RPBE-D3//r2SCAN+rVV10 predicts that clean monoclinic ZrO$_2$(001) substrate after O$_2$ adsorption (not dissociated, surface concentration 0.93E14 cm-2) (remark: not checked against measurements; the surface is metastable, as it has a lower form) has a binding energy to the surface (negative if bound) of -0.03 eV.

r2SCAN+rVV10 gives the etch step *SnF2 + HCl(g) → *SnF2-Cl + H (on 1 O) (HCl splitting its H-Cl bond) on fluorinated tetragonal (rutile) SnO$_2$(110) with surface densities of 4.7 nm⁻² terminal F and 4.7 nm⁻² bridging F (r(Sn–O) 2.02, 2.02, 2.03 and 2.03 Å, r(Sn–F) 2.08 and 2.08 Å in the initial state, 1.29 nm² cell) (remark: sensitive to the slab's thickness) a Sn-Cl distance at the transition state (a bond that the reaction forms) of 2.59 Å, a scissile Cl–H bond length in the transition structure of 1.63 Å and a lower limit of the transition-state imaginary vibrational frequency of 420 1/cm.

ωB97X-D3(BJ) predicts that the reactant adduct in the vapor-phase protolysis step MoBr$_4$ + N$_2$H$_4$ → Mo(NH$_2$NH)Br$_3$ + HBr (triplet state) has a r_Mo–Br (bond cleaved in the reaction) of 2.40 Å, a Mayer bond order of the Mo–Br bond broken in the reaction of 1.07, a r_H–N (bond cleaved in the reaction) of 1.02 Å, a Mayer bond order of the H–N bond broken in the reaction of 0.98, a separation of the molybdenum and nitrogen atoms between which the reaction forms a bond of 2.26 Å and a MBO of the Mo–N bond that forms in the reaction of 0.50.

r2SCAN meta-GGA predicts that InAs [F-43m] (in tension along [221], other stresses relaxed) has a transverse strain perpendicular to the loading direction and to [1$\bar{1}$0] at 1% tensile strain of -0.4 %, a transverse strain perpendicular to the loading direction and to [1$\bar{1}$0] at 2.5% tensile strain of -1.1 %, a transverse strain perpendicular to the loading direction and to [1$\bar{1}$0] at 5% tensile strain of -2.1 %, a transverse strain perpendicular to the loading direction and to [1$\bar{1}$0] at 7.5% tensile strain of -3.3 %, a transverse strain perpendicular to the loading direction and to [1$\bar{1}$0] at 10% tensile strain of -4.4 % and a transverse strain perpendicular to the loading direction and to [1$\bar{1}$0] at 12.5% tensile strain of -5.6 %.

r2SCAN on r2SCAN+rVV10 geometries predicts that a Cl atom (bonded to Cl) of intact adsorbed Cl2 on pristine monoclinic HfO$_2$($\bar{1}$11) (adsorbed at an areal density of 0.76/nm²) (remark: at best metastable, as a reacted form is lower) has an atoms-in-molecules (AIM) charge on Cl in the ground state of -0.07 e.

rev-vdW-DF2 predicts that an ordered monolayer of the carboxylic acid C13H10O2 (R-COOH → RCOO* + H*, R = biphenyl-4-yl, H* on a surface anion) on pristine GaN(10$\bar{1}$0) (areal density 2.43 nm⁻², 2-molecule supercell) (remark: not checked against measurements) has a ΔE$_{rxn}$ per molecule (vs uncoated surface + gas, negative if favourable) of -3.97 eV and a reaction energy per unit area relative to the uncoated surface and gas-phase molecules (negative = favorable) of -9.7 eV/nm².

HSE06-D3(BJ)//r2SCAN+rVV10 predicts that the reaction ZrCl4 → ZrCl3* + Cl* (dissociative adsorption) on InGaZnO$_4$ (amorphous, bare surface) (in-plane supercell area of 1.16 nm²) (remark: one patch of a glass that a learned potential made) has a calculated initial band gap E$_g$ of the thin slab with its surface states of 2.99 eV, an energy of the slab's highest occupied state with respect to vacuum prior to reaction of -8.02 eV, a position of the initial slab's lowest empty electronic state relative to E$_{vac}$ of -5.03 eV, a calculated E$_{LUMO}$ − E$_{HOMO}$ of the thin slab in the TS configuration (surface states counted) of 2.90 eV and a calculated E$_{LUMO}$ − E$_{HOMO}$ of the thin slab with the products on the surface (surface states counted) of 2.68 eV.

PBE0-D3(BJ)/SMD//B3LYP-D4 gives the aqueous cleavage of the Si-Ge bond of SiH2(GeH3)-GeH3 (a cluster model of SiGe) by NH2O⁻ (3 further explicit waters, etchant at 1 mol/L, associative path) (remark: this method missed its lab check; no saddle was found, so a constrained structure stands in for it; in ωB97M-V/SMD it lies below a neighboring minimum, so is no barrier from that side) a Gibbs free energy change ΔG on going from the separated reactants to the second TS (Si–Ge scission) at 25 °C of 24.2 kJ mol⁻¹.

rev-vdW-DF2 predicts that a 6-monolayer-thick WS$_2$ film stacked AbA/BcB/AbA/BcB/AbA/BcB from bottom to top (site letters run upward through the stack, cations lowercase and anions uppercase) (remark: not checked against measurements; this method probably binds layers somewhat too strongly) has an interlayer binding energy per unit area per interface of 22.57 meV Å⁻².

ωB97M-V//ωB97X-D3(BJ) predicts that the dissociation of gaseous ZrCl$_3$(NiPr$_2$)⁻ into ZrCl$_3$⁻ and NiPr$_2$ (remark: not checked against measurements; a ground state's spin is unsure) has a dissociation energy at 0 K of 3.60 eV.

ωB97X-D3(BJ) predicts that the product complex of the gas-phase ligand exchange Rh(hfac)(CO)2 + Al(CH3)2Cl → RhCl(CO)2 + Al(hfac)(CH3)2 (singlet; hfac: hexafluoroacetylacetonate) has a S$_{rel}$ (298 K, 1 bar, separated reactants as zero) of -193.7 J/(mol K), a Rh···Al separation in the additional bonding contact between the reactants of 2.50 Å, an order of the additional rhodium-aluminum bond between the two reacting species from Mayer analysis of 0.35, a Rh···C separation in the additional bonding contact between the reactants of 2.12 Å, an order of the additional rhodium-carbon bond between the two reacting species from Mayer analysis of 0.74 and a Σq_Hirshfeld (atoms of reactant 1) of 0.08 e.

HSE06 on r2SCAN geometries predicts that substitutionally Ge-doped Zn$_2$SnO$_4$ (P$_{4122}$) (12.5% of Zn sites, 3.1×10²¹ cm⁻³) (periodic neutral impurity centers of point group 2, first coordination shell of 4 O, pristine r2SCAN lattice vectors, non-SOC calculation) (remark: not checked against measurements; another form is close in energy, and other methods may prefer it) has a calculated energy gap between the highest occupied and lowest unoccupied bands of the doped cell on the k-point mesh of 1.481 eV.

DFT (PBEsol) gives layered hexagonal (held flat) ZnO with Na on 25% of the cation sites and Al on 25% of the cation sites (stress-free, one quasi-random Zn24Na12Al12O48 cell) (remark: not checked against measurements) an a-axis lattice constant of 3.497 Å and a unit-cell edge c of 4.300 Å.

r2SCAN meta-GGA predicts that an O atom (of a hydroxyl; neighbours Ga at 1.92 Å (which has 4 O), In at 2.17 Å (5 O); H at 0.974 Å; 0.97 Å from the defect) at interstitial H (charge -1; as a hydroxyl; nearest metals Ga at 2.4 Å, In at 2.7 Å, In at 2.8 Å, Ga at 3.0 Å and Ga at 3.1 Å) in amorphous In-Ga mixed oxide with a molar In-to-Ga ratio of 1:1 (remark: not checked against measurements; a learned potential made the glass; it may ionize in a larger cell; metals trap two of the electrons, and in HSE06 such forms are almost never as stable as charge +1; without the cell's charged background, about 0.2 eV higher per unit of positive charge; with the core hole its sign may differ) has an initial-state O 1s core-level binding energy shift relative to the O average in the defect-free film of 1.13 eV and an initial-state O 1s core-level binding energy shift relative to the same atom in the defect-free structure of 1.47 eV.

DFT-LDA predicts that Ba-doped monoclinic Hf$_{0.5}$Zr$_{0.5}$O$_2$ (P21/c) with Ba on 3.12% of cation sites and charge-compensating vacancies on 1.56% of O sites (on a (111) polar-phase template at +3% epitaxial strain, in its own energetically favored orientation, one Zr$_{16}$Hf$_{15}$BaO$_{63}$ quasirandom configuration) (remark: not checked against measurements) has a relative energy (polar Pca2_1 film = 0) of -45.2 meV per formula unit.

r2SCAN meta-GGA predicts that a Zn atom (neighbours O at 1.92, 1.99 and 2.00 Å; H at 1.75 Å; nearest metal Zn at 3.02 Å; 1.75 Å from the defect) at an O vacancy holding two H (charge 0; as two H on metals; the missing O was bonded to 1 In and 3 Zn; nearest metals Zn at 1.9 Å, Zn at 2.0 Å, In at 2.1 Å, Zn at 2.7 Å and Zn at 2.9 Å) in amorphous In-Zn mixed oxide with a molar In-to-Zn ratio of 1:2 (remark: such values missed their lab check; a learned potential made the glass) has a ⁶⁷Zn quadrupole coupling C_Q (eQV_zz/h) of 18.6 MHz and a quadrupole asymmetry parameter η of 0.57.